DFT results

At the HSE06 ΔSCF on r2SCAN geometries level, an In atom (with a share of the trapped electrons; neighbours O at 2.16, 2.19 and 2.28 Å; nearest metal In at 2.95 Å; 2.47 Å from the defect) at interstitial H (charge -1; as a hydroxyl; nearest metals Zn at 2.4 Å, In at 2.5 Å, In at 2.5 Å, Ga at 2.7 Å and Ga at 2.7 Å) in amorphous In-Ga-Zn oxide (In:Ga:Zn = 2:3:1) (remark: not checked against measurements; a learned potential made the glass; metals trap two of the electrons, and in HSE06 such forms are almost never as stable as charge +1; without the cell's charged background, about 0.2 eV higher per unit of positive charge) shows a core-electron binding energy shift ΔCEBE of In 3d from the In mean in the defect-free film of -0.44 eV.
At the LAK ΔSCF on r2SCAN geometries level, an In atom (neighbours O at 2.09, 2.14, 2.18, 2.19, 2.20 and 2.39 Å; nearest metal Zn at 2.95 Å) in amorphous In-Ga-Zn oxide (In:Ga:Zn = 2:1:3) (defect-free, quenched sample 5) (remark: not checked against measurements; a learned potential made the glass) shows a core-electron binding energy shift ΔCEBE of In 3d from the In mean in the defect-free film of -0.03 eV.
According to r2SCAN ΔSCF, an In atom (with a share of the trapped electrons; neighbours O at 2.07, 2.19, 2.25 and 2.28 Å; nearest metal Ga at 2.68 Å; 1.69 Å from the defect) at an O vacancy (charge 0; the missing O was bonded to 2 In and 2 Ga; nearest metals In at 1.7 Å, Ga at 1.7 Å, In at 2.1 Å, Ga at 2.9 Å and Ga at 3.6 Å) in amorphous InGaO_x (In/Ga = 2/1) (remark: not checked against measurements; a learned potential made the glass; includes a lasting rearrangement of the glass) has a core-electron binding energy shift ΔCEBE of In 3d from the In mean in the defect-free film of -0.13 eV.
According to LAK ΔSCF on r2SCAN geometries, a metal with a share of the trapped electrons at an O vacancy (charge 0) in a-InGaZnO (In:Ga:Zn = 1:3:6) (remark: not checked against measurements; a learned potential made the glass; some sites may ionize in a larger cell) has an average In 3d chemical shift at 5 indium sites from the mean indium binding energy in the defect-free film of -0.29 eV, a min. ΔBE(In 3d) (5 In sites, vs. mean In BE of the defect-free film) of -0.72 eV, an In 3d core-level binding energy shift relative to the In average in the defect-free film (maximum over 5 sites where the atom is In) of 0.15 eV and a 1σ width of the In 3d core-level shift (CLS) distribution for the 5 sites where that species is In of 0.36 eV.
At the r2SCAN ΔSCF level, Zn on Ga's site next to a vacancy of As in CuAu-I ordered InGaAs2 (P-4m2) (In and Ga in alternate (001) planes (the real alloy is mostly random), charge +2, atom: In with 3 As at 2.57 to 2.58 Å, 3.1 Å from the defect) (remark: such values missed their lab check, which had only other elements; one k-point can split like atoms by about 0.3 eV; less sure, as charge may have moved towards the hole) shows an In 3d BE shift vs. pristine crystal of 0.98 eV and a final-state term of the In 3d CLS (referenced to the defect-free bulk) of -0.02 eV.
At the r2SCAN ΔSCF level, an In atom (neighbours O at 2.12, 2.12, 2.16, 2.19, 2.33 and 2.46 Å; nearest metal Zn at 3.23 Å; 3.67 Å from the defect) at interstitial H (charge +1; as a hydroxyl; nearest metals Ga at 2.3 Å, In at 2.5 Å, Ga at 2.8 Å, In at 2.9 Å and Zn at 3.0 Å) in amorphous In-Ga-Zn oxide (In:Ga:Zn = 5:1:3) (remark: not checked against measurements; a learned potential made the glass; includes a lasting rearrangement of the glass; without the cell's charged background, about 0.2 eV higher per unit of positive charge) shows a core-electron binding energy shift ΔCEBE of In 3d from the In mean in the defect-free film of -0.20 eV.
According to r2SCAN ΔSCF, the complex formed by an indium substitutional on zinc and a chlorine substitutional on selenium in zinc-blende ZnSe (charge 0, atom: In with 3 Se at 2.72 to 3.08 Å, 1 Zn at 2.74 Å and 1 Cl at 2.94 Å, part of the defect) (remark: such values missed their lab check, which had only other elements) has an In 3d XPS chemical shift vs. In on the Zn site (q = +1) of -1.25 eV, an initial-state contribution to the In 3d core-level shift relative to substitutional In on the Zn site in charge state +1 of -1.27 eV and a final-state relaxation contribution to the In 3d BE shift (reference: In on the Zn sublattice at charge +1) of 0.02 eV.
At the r2SCAN ΔSCF on HSE06 geometries level, an In atom (bonded to 4 O at 2.06 to 2.17 Å; 2.6 Å from the defect's centre; 3.0 Å into the amorphous In2O3 from the interface) at an O vacancy with 2 N in place of 2 O beside it (charge +2; 0.6 Å into the amorphous In2O3 from the interface) in a stack of amorphous HfO2 on amorphous In2O3 (remark: atoms' shifts narrowly missed their lab check; one small model of the interface; includes a wider rearrangement of the stack) shows an In 3d core-level shift (CLS) referenced to the same atom in the defect-free cell of 0.74 eV.
At the PBEsol ΔSCF on HSE06 geometries level, an In atom (bonded to 4 O at 2.03 to 2.12 Å; 4.8 Å from the defect's centre; 5.6 Å into the amorphous InGaZnO4 from the other interface) at an O vacancy with added 2 H (charge +4; 5.5 Å into the amorphous InGaZnO4 from the interface) in a stack of amorphous InGaZnO4 capped with amorphous HfO2 (remark: atoms' shifts narrowly missed their lab check; one small model of the interface; includes a wider rearrangement of the stack; atoms move off their sites; the passivant doesn't stay bonded at the defect) shows an In 3d core-level shift (CLS) referenced to the same atom in the defect-free cell of 0.77 eV, an In 3d binding-energy shift excluding final-state screening, vs. the same atom with no defect of 0.89 eV and a final-state (screening) contribution to the In 3d binding energy shift relative to the same atom in the defect-free structure of -0.12 eV.
According to LAK ΔSCF on r2SCAN geometries, an In atom (neighbours O at 2.08, 2.11, 2.17, 2.18, 2.26 and 2.28 Å; nearest metal In at 3.09 Å; 2.71 Å from the defect) at interstitial H (charge +1; as a hydroxyl; nearest metals In at 2.7 Å, In at 2.8 Å, Zn at 2.9 Å, Zn at 2.9 Å and Ga at 3.1 Å) in a-InGaZnO (In:Ga:Zn = 1:1:2) (remark: not checked against measurements; a learned potential made the glass; without the cell's charged background, about 0.2 eV higher per unit of positive charge) has a core-electron binding energy shift ΔCEBE of In 3d from the In mean in the defect-free film of -0.29 eV.
At the HSE06 ΔSCF on r2SCAN geometries level, the nearest metal to an H on metal at interstitial H (charge -1) in amorphous InGaO_x (In/Ga = 1/2) (remark: not checked against measurements; a learned potential made the glass; without the cell's charged background, about 0.2 eV higher per unit of positive charge; some sites include a lasting rearrangement of the glass; most sites probably have a lower form) shows a min. ΔBE(In 3d) (10 In sites, vs. mean In BE of the defect-free film) of -0.74 eV, an In 3d core-level binding energy shift relative to the In average in the defect-free film (maximum over 10 sites where the atom is In) of 0.29 eV, a mean In 3d binding-energy shift of the 3 sites coordinated by 4 O and 1 H, referenced to the mean for In in the defect-free film of -0.02 eV and a mean In 3d binding-energy shift of the 6 sites coordinated by 5 O and 1 H, referenced to the mean for In in the defect-free film of -0.21 eV.
At the r2SCAN ΔSCF level, an In atom (neighbours O at 2.06, 2.13, 2.13, 2.14 and 2.19 Å; nearest metal In at 3.13 Å; 2.26 Å from the defect) at an O vacancy (charge +2; the missing O was bonded to 2 In and 1 Ga; nearest metals Ga at 2.1 Å, In at 2.2 Å, In at 2.3 Å, In at 3.2 Å and Zn at 3.3 Å) in a-InGaZnO (In:Ga:Zn = 3:1:1) (remark: not checked against measurements; a learned potential made the glass; includes a lasting rearrangement of the glass; without the cell's charged background, about 0.2 eV higher per unit of positive charge) shows a core-electron binding energy shift ΔCEBE of In 3d from the In mean in the defect-free film of 0.12 eV.
At the HSE06 ΔSCF on r2SCAN geometries level, an In atom (with a share of the trapped electrons; neighbours O at 2.09, 2.09, 2.20 and 2.47 Å; nearest metal Zn at 2.66 Å; 1.92 Å from the defect) at an O vacancy holding one H (charge -1; as H on metal; the missing O was bonded to 2 In and 2 Zn; nearest metals Zn at 1.8 Å, In at 1.9 Å, In at 1.9 Å, Zn at 2.5 Å and Zn at 3.1 Å) in a-InGaZnO (In:Ga:Zn = 5:1:6) (remark: not checked against measurements; a learned potential made the glass; the structure isn't a minimum in HSE06; metals trap two of the electrons, and in HSE06 such forms are almost never as stable as charge +1; without the cell's charged background, about 0.2 eV higher per unit of positive charge) shows a core-electron binding energy shift ΔCEBE of In 3d from the In mean in the defect-free film of 0.07 eV.
According to PBEsol ΔSCF on r2SCAN geometries, N on P's site next to P on In's site in zinc-blende InP (F-43m) (charge 0, atom: In with 1 N at 2.12 Å and 3 P at 2.58 to 2.61 Å, 2.1 Å from the defect) (remark: such values missed their lab check, which had only other elements; one k-point can split like atoms by about 0.3 eV) has an In 3d BE shift vs. pristine crystal of -0.28 eV.
At the HSE06 ΔSCF on r2SCAN geometries level, an In atom (with a share of the trapped electrons; neighbours O at 2.19, 2.20, 2.21, 2.26 and 2.28 Å; nearest metal Zn at 2.82 Å; 6.67 Å from the defect) at interstitial H (charge -1; as a hydroxyl; nearest metals Zn at 2.7 Å, In at 2.7 Å, Zn at 2.8 Å, Zn at 3.1 Å and Zn at 3.1 Å) in amorphous InZnO_x (In/Zn = 1/2) (remark: not checked against measurements; a learned potential made the glass; it may ionize in a larger cell; metals trap two of the electrons, and in HSE06 such forms are almost never as stable as charge +1; includes a lasting rearrangement of the glass; without the cell's charged background, about 0.2 eV higher per unit of positive charge) shows a core-electron binding energy shift ΔCEBE of In 3d from the In mean in the defect-free film of -0.44 eV.
According to HSE06 ΔSCF on r2SCAN geometries, a random atom in amorphous InZnO_x (In/Zn = 2/1) (defects: none) (remark: not checked against measurements; a learned potential made the glass) has an In 3d core-level shift (CLS) averaged over 16 sites and referenced to the mean In binding energy in the defect-free film of -0.06 eV, a lowest In 3d core-level shift among 16 sites, relative to the mean In 3d binding energy of the defect-free film of -0.41 eV, an In 3d chemical shift with respect to the average In 3d binding energy in the defect-free film, highest of 16 sites of 0.61 eV, an intersite spread in the chemical shift of the In 3d photoelectron binding energy (1σ, 16 sites) of 0.28 eV, a mean In 3d core-level binding-energy shift over the 3 sites bonded to 5 O (relative to the In mean in the defect-free film) of 0.11 eV and a mean In 3d core-level binding-energy shift over the 12 sites bonded to 6 O (relative to the In mean in the defect-free film) of -0.16 eV.